First-principles data

- beta-trisilicon tetranitride, Tc$_{\mathrm{Si}}$, net spin 2 μB at charge +1 and 1 μB at charge 0: DD-r2SCAN (remark: such values missed their lab check) spectral width of the emission at T = 0 K (e⁻ capture, initial q = +1) 0.52 eV, spectral width of the emission at T = 0 K (h⁺ capture, initial q = 0) 0.52 eV